compound  symmetry  theory  B0 [GPa]
CaDy2ThS6  P2_1/m  DFT-r2SCAN  78